Computed values

r2SCAN+rVV10 gives a neutral S vacancy (VS) (site 3 of 5) in MoW2S5Te (P3m1, no. 156) (36-atom host supercell, chemical potentials taken from the elemental phases) (remark: doubtful: it includes the strain energy of another functional's geometry) a formation energy of 3.76 eV. PET-MAD-S 1.6 (machine-learned potential) predicts that the Ru5TiSi4 (101) surface (P4/mmm, no. 123) (slab thickness = 11.5 Å) has a surface energy of 2.65 J/m². r2SCAN predicts that the PtSrBaGe (11-20) surface (R3m, no. 160) (slab thickness = 6.6 Å) has a mean distance to the nearest neighbour of 2.809 Å, a distance between the film's outermost nuclei of 5.054 Å and a shortest distance between two atoms of 2.455 Å. HSE12 gives a Fe dopant on an Al site (FeAl) in gamma-AlTi (doped with 25% iron) (remark: doubtful: the cells may be in different spin or electronic states, so their differences needn't come from the stated change) a density of states within about 0.4 eV of the Fermi level of 0.329 states/eV per atom. PBEsol gives InAlSrGe2O8 (P3, no. 143) a mean electron effective mass of 0.42 electron masses. r2SCAN gives a neutral Rh antisite on the Cu site (RhCu) in Cu4RhSc (F-43m, no. 216) (24-atom host supercell, chemical potentials taken from the elemental phases) a formation energy of -0.20 eV. PBEsol predicts that the HgGeSe (010) surface (P2_1/m, no. 11) (slab thickness = 4.0 Å) has an electron affinity of 4.00 eV. HSE06 predicts that a neutral Cd vacancy (VCd) in cubic CdO2 (24-atom simulation cell) (remark: doubtful) has a net spin moment of the cell of 0.250 μB and a largest spin moment on one atom of 0.050 μB.